compound  symmetry  case  method  result
cubic gallium arsenide  -  Si_As–O_As pair, Cs-symmetric defect, net charge 0  RPBE at r2SCAN's lattice  mean distance from O to 3 Ga neighbours (for the defect's O, 64-site cell, one k-point) 2.045 Å; mean distance from Si to 4 Ga neighbours (for the defect's Si, 64-site cell, one k-point) 2.367 Å
zinc-blende gallium phosphide  F-43m  O_P–N_P pair, Cs-symmetric defect, net charge 0  HSE06 at r2SCAN's lattice  mean distance from O to 3 Ga neighbours (for the defect's O, 64-site cell, one k-point) 1.997 Å; mean distance from N to 4 Ga neighbours (for the defect's N, 64-site cell, one k-point) 2.041 Å